First-principles data

compound; symmetry; case; theory; remark; result
LaIrSi; P2_13; under an applied pressure of 0.5 GPa; PBEsol; -; electronic DOS in a window of about ±0.4 eV centered on the Fermi energy 0.403 states/eV per atom
LaY3Ag4O4; I4mm; (100) biaxial strain, ε∥ = +2%, ε⊥ = 0; PBEsol; -; "electronic DOS in a window of about ±0.4 eV centered on the Fermi energy 0.245 states/eV per atom; E_strained − E_unstrained 7.523 meV atom⁻¹; direction-averaged in-plane stress σip (positive for tension) 3.269 GPa"
RuCo3Si8; Cmmm; -; PBEsol; -; electronic DOS in a window of about ±0.4 eV centered on the Fermi energy 0.411 states/eV per atom
VTa5C6; C2/m; at the lattice parameters of VZr5C6; BEEF-vdW; -; electronic DOS in a window of about ±0.4 eV centered on the Fermi energy 0.468 states/eV per atom
Mn13CoIr2; P4/mmm; -; vdW-DF2; doubtful; "electronic DOS in a window of about ±0.4 eV centered on the Fermi energy 1.486 states/eV per atom; spin polarization near EF 5.11 %; maximum local spin moment 1.096 μB"
Rh2Pt4In7Sn; Pm; ε_[100] = -1.6%, uniaxial; HSE06; -; electronic DOS in a window of about ±0.4 eV centered on the Fermi energy 0.380 states/eV per atom
TaMoN2; P-3m1; -; r2SCAN; -; electronic DOS in a window of about ±0.4 eV centered on the Fermi energy 0.361 states/eV per atom
MnFeCo3Ni3; Cccm; -1% biaxial strain in the (001) plane; PBEsol; -; "electronic DOS in a window of about ±0.4 eV centered on the Fermi energy 1.247 states/eV per atom; spin polarization near EF -2.92 %; maximum local spin moment 2.619 μB; E_strained − E_unstrained 1.583 meV atom⁻¹; direction-averaged in-plane stress σip (positive for tension) -2.658 GPa"